DFT results

Ti2P (#62) was studied in PET-OMat-S (machine-learned potential), where its bulk modulus equals 152 GPa.

ScICl (P1) was studied in SG4 (remark: doubtful: the average over energy may be far from the value at the Fermi level itself, and can even change the other way), where its DOS near EF (about ±0.4 eV) equals 0.675 states/eV per atom.

SF6 (Im-3m) (at 6 GPa) was studied in r2SCAN (remark: doubtful), where its mh* (harmonic average over directions) equals 4.877 m_0.

Within PBEsol, Sr2BiI (P4/mmm) is found to have a Voigt–Reuss–Hill shear modulus of 15.47 GPa, a Young's modulus (Voigt–Reuss–Hill average) of 39.18 GPa, an elastic tensor component C11 of 41.83 GPa, an elastic tensor component C12 of 28.27 GPa, an elastic tensor component C13 of 6.28 GPa and an elastic tensor component C33 of 89.38 GPa.

Within PBEsol, AlMoN2 (#51) (fixed VMoN2 cell) is found to have a DOS near EF (about ±0.2 eV) of 0.387 states/eV per atom.

Ru3CuGa4 (#166) (external pressure of 8 GPa) was studied in r2SCAN, where its volume equals 13 A^3/atom.

AgCu2Al4 (R-3m) (on the lattice of AgCu2Sn4) was studied in r2SCAN+SOC, where its calculated band gap equals 0.0 eV.

Within r2SCAN, Y5Ti3N8 (#166) (ordered C2/m structure with 50% unlike-atom pairs) is found to have a theoretical density of 5.838 g/cc, a mean nearest-neighbor separation of 2.266 Å, a unit-cell edge length a of 6.541 Å and a unit-cell edge length c of 16.13 Å.